{"compound": "TaMo₃Se₇Cl", "space_group": "Cm", "system": "distant dopant pair", "method": "r2SCAN", "density of states within about 0.4 eV of the Fermi level [states/eV per atom]": 0.312}